Simulation summary

formula	space group	functional	result
C$_{18}$H$_{10}$BF$_2$N$_3$	P$\bar{1}$	r2SCAN+rVV10	V$_{zz}$(B) -0.38 ×10²¹ V/m²; B-site field-gradient asymmetry parameter 0.08; abs(C$_Q$) for B 0.377 MHz; highest ν$_{NQR}$(B) 0.189 MHz
FeLiF$_5$	C2/c	r2SCAN+U	V$_{zz}$(Li) 0.082 ×10²¹ V/m²; Li-site field-gradient asymmetry parameter 0.19; abs(C$_Q$) for Li 0.080 MHz; highest ν$_{NQR}$(Li) 0.040 MHz; V$_{zz}$(Fe) 0.83 ×10²¹ V/m²; Fe-site field-gradient asymmetry parameter 0.84
In$_2$AuAg$_5$	Pbam	r²SCAN	V$_{zz}$(In) -1.35 ×10²¹ V/m²; In-site field-gradient asymmetry parameter 0.43; abs(C$_Q$) for In 25.2 MHz; highest ν$_{NQR}$(In) 4.13 MHz
AgIrLa$_2$C	P4/mmm	r²SCAN	V$_{zz}$(La) -26.9 ×10²¹ V/m²; La-site field-gradient asymmetry parameter 0.34; abs(C$_Q$) for La 134 MHz; highest ν$_{NQR}$(La) 28.4 MHz; V$_{zz}$(Ag) -4.14 ×10²¹ V/m²; Ag-site field-gradient asymmetry parameter 0.00